First-principles data

## monoclinic hafnium oxide (P21/c, no. 14), Tc replacing Hf, M_tot = 0 μ_B at q = -3, M_tot = 1 μ_B at q = -4, metastable state at q = -3
HSE06 hybrid DFT results
remark: one charge is never the lowest (negative U); a lower electronic state was found; the host also self-traps holes; such energies were too low in their lab check
vertical emission energy for recombination of a valence band hole with the defect in charge state -4: 2.95 eV
vertical photoionisation energy for hole release from charge state -3: 5.02 eV

## corundum (alumina), Irᵢ, net spin 0 μB at charge +1 and 1 μB at charge 0
r2SCAN meta-GGA results
remark: one charge is never the lowest (negative U); such energies were too low in their lab check
vertical transition energy for radiative electron capture, initial charge state +1: 0.50 eV
optical ionization energy (vertical) for electron detrapping from charge 0: 4.55 eV
vertical emission energy for recombination of a valence band hole with the defect in charge state 0: 2.60 eV
vertical photoionisation energy for hole release from charge state +1: 6.65 eV

## gallium nitride (GaN), nearest-neighbor Sc_Ga–Hᵢ pair, net spin 1 μB at charge 0 and 0 μB at charge -1
DD-r2SCAN results
remark: one charge is never the lowest (negative U); the pair isn't bound at some charges; such values missed their lab check
vertical transition energy for radiative electron capture, initial charge state 0: 0.74 eV
optical ionization energy (vertical) for electron detrapping from charge -1: 2.72 eV
vertical emission energy for recombination of a valence band hole with the defect in charge state -1: 0.97 eV
vertical photoionisation energy for hole release from charge state 0: 2.95 eV

## β-Si3N4 (P63/m), Zn on Si's site, net spin 1 μB at charge +1 and 2 μB at charge 0
HSE06 hybrid DFT results
remark: the spin is unsure; a lower electronic state was found; such energies were too low in their lab check
vertical transition energy for radiative electron capture, initial charge state +1: 1.74 eV
vertical photoionisation energy for hole release from charge state +1: 4.03 eV

## β-gallium oxide (C2/m), Ni_Ga, on the Ga site with 6 O neighbours at a mean 2.00 Å, net spin 1 μB at charge 0 and 2 μB at charge -1
HSE06 hybrid DFT results
remark: a lower electronic state was found; the host also self-traps holes; such energies were too low in their lab check
vertical emission energy for recombination of a valence band hole with the defect in charge state -1: 0.67 eV
vertical photoionisation energy for hole release from charge state 0: 2.97 eV

## HfSiO4 (I41/amd), vacancy of O, net spin 0 μB at charge +2 and 1 μB at charge +1
HISS results
remark: one charge is never the lowest (negative U); such values missed their lab check
vertical transition energy for radiative electron capture, initial charge state +2: 1.65 eV
optical ionization energy (vertical) for electron detrapping from charge +1: 6.74 eV
vertical emission energy for recombination of a valence band hole with the defect in charge state +1: 1.46 eV
vertical photoionisation energy for hole release from charge state +2: 6.56 eV

## bixbyite In2O3 (Ia-3), interstitial O, net spin 1 μB at charge +1 and 0 μB at charge 0
r2SCAN meta-GGA results
remark: such energies were too low in their lab check
vertical transition energy for radiative electron capture, initial charge state +1: 0.24 eV

## zinc-blende Si₀.₅Ge₀.₅, nearest-neighbor Sb_Si–Vac_Ge pair, an ordered alloy, net spin 0 μB at charge -1 and 1 μB at charge -2
DD-r2SCAN results
remark: it has rearranged away from the named sites; the same atoms are lower as another defect; a lower electronic state was found; such values missed their lab check
vertical transition energy for radiative electron capture, initial charge state -1: 0.26 eV
optical ionization energy (vertical) for electron detrapping from charge -2: 0.54 eV
vertical emission energy for recombination of a valence band hole with the defect in charge state -2: 0.56 eV
vertical photoionisation energy for hole release from charge state -1: 0.83 eV

## α-quartz SiO2 (P3221), Re on Si's site, net spin 1 μB at charge 0 and 2 μB at charge -1, in a metastable form at charge -1
DD-r2SCAN results
remark: a lower electronic state was found; such values missed their lab check
vertical transition energy for radiative electron capture, initial charge state 0: 1.64 eV
optical ionization energy (vertical) for electron detrapping from charge -1: 4.66 eV
vertical emission energy for recombination of a valence band hole with the defect in charge state -1: 5.92 eV
vertical photoionisation energy for hole release from charge state 0: 8.94 eV

## HfZrO4 (Pc), vacancy of Zr, net spin 1 μB at charge -3 and 0 μB at charge -4, in a metastable form at charge -4
r2SCAN meta-GGA results
remark: one charge is never the lowest (negative U); the host also self-traps holes; such energies were too low in their lab check
vertical emission energy for recombination of a valence band hole with the defect in charge state -4: 0.26 eV
vertical photoionisation energy for hole release from charge state -3: 2.62 eV

## cubic BAs (F-43m), vacancy of B, net spin 1 μB at charge -2 and 0 μB at charge -3
HISS results
remark: such values missed their lab check
vertical transition energy for radiative electron capture, initial charge state -2: 0.26 eV
optical ionization energy (vertical) for electron detrapping from charge -3: 0.53 eV
vertical emission energy for recombination of a valence band hole with the defect in charge state -3: 1.62 eV
vertical photoionisation energy for hole release from charge state -2: 1.89 eV

## gallium arsenide (GaAs), Irᵢ, net spin 2 μB at charge +1 and 1 μB at charge 0, in a metastable form at charge +1
r2SCAN meta-GGA results
remark: the spin is unsure; such energies were too low in their lab check
vertical transition energy for radiative electron capture, initial charge state +1: 0.54 eV
vertical photoionisation energy for hole release from charge state +1: 0.42 eV